First-principles data

one-shot HSE06 on r²SCAN+rVV10 orbitals and geometries gives a Pca2_1 ZrO₂ (100) slab in vacuum (6 cation layers) (polar axis c, 1×2 cell, bare, doped with 1 Al for Zr and 1 F for O per 51 Å² cell, dopants in the second cation layer) (remark: the same calculation in r2SCAN+rVV10 missed its lab check; the doped film is only metastable with the dopants in the middle) a segregation energy from the film's middle (negative if favorable) of -0.639 eV per Al.